Calculations on aluminum incorporated on the indium sublattice (site 1 of 3) in Rh₄NiIn₅ [#123] (1 in 20) with SOGGA11 yield an average DOS within approximately ±0.4 eV of the Fermi level of 0.459 states/eV per atom.
Calculations on Au substituting for Mg (14-fold site) in BaMg6Al2 [P4/mmm] (8.33% Au) with BLYP yield an average DOS within approximately ±0.4 eV of the Fermi level of 0.471 states/eV per atom.
Calculations on Nb₂Ni₉Cu [#123] with r²SCAN+rVV10+SOC yield an average DOS within approximately ±0.4 eV of the Fermi level of 0.677 states/eV per atom.
With DFT-r2SCAN, we obtain for MgRh₂PtB [#123] an average DOS within approximately ±0.4 eV of the Fermi level of 0.600 states/eV per atom.
With r²SCAN+SOC, we obtain for Au substituting for Zn in Zr5ZnSn3 [P63/mcm] (1 in 4) an average DOS within approximately ±0.4 eV of the Fermi level of 0.692 states/eV per atom.
With DFT-HSE06, we obtain for a neutral nitrogen vacancy defect (site 2 of 3) in ordered Hf₀.₂₅Ti₁.₇₅N [#44] (36-atom cell) an average DOS within approximately ±0.4 eV of the Fermi level of 0.390 states/eV per atom.
Calculations on a neutral aluminum vacancy defect in Pt₅Al [#189] (36-atom cell) with r²SCAN+SOC yield an average DOS within approximately ±0.4 eV of the Fermi level of 0.973 states/eV per atom.
With rVV10, we obtain for Pt₃Pd₅ [#166] an average DOS within approximately ±0.4 eV of the Fermi level of 1.640 states/eV per atom.